1. Cu₂NiSn₃S₈ (R3̄m, No. 166): r2SCAN pressure derivative of the band gap -3.8 meV/GPa, calculated hydrostatic deformation potential of the gap (dE_g/dlnV) 0.32 eV, calculated V(∂Eg^dir/∂V) 0.28 eV, logarithmic derivative of the magnetic moment with respect to volume 0.08, bulk modulus 82.5 GPa
2. Ba₂CaAg₃Sn₄ (P4̄m2, No. 115), recoil-free γ-ray resonance absorption by tin-119: r2SCAN site-averaged isomer shift δIS (CaSnO₃ or SnO₂ reference) 2.15 mm/s
3. CaGe2VO6 (C2/c): r²SCAN+U effective mass of holes at an angle of 3° to [101̄] 45 m_0
4. CuAsO₄ (I4₁md, No. 109): HSE06 calculated smallest valence-to-conduction band separation at the same k-point 2.03 eV
5. La2Pt2Bi (P4/mbm): r²SCAN+rVV10 hyperbolic bandwidth 0.00 eV, average interband dielectric loss factor ε″ over the 800–2500 nm band 29
6. LaCu₄Al₂ (I4/mmm, No. 139): r2SCAN mean Bader charge on lanthanum atoms 1.40 e, mean Bader charge on copper atoms -0.75 e, mean Bader charge on aluminum atoms 0.80 e
7. HgAs2 (C2/m): r²SCAN+rVV10 formation energy from the elements 0.06 eV per atom
8. DyCr₂Si₂ (I4/mmm, No. 139): r2SCAN real dielectric function ε1(633 nm) 13, imaginary part of the dielectric constant at a wavelength of 633 nm 28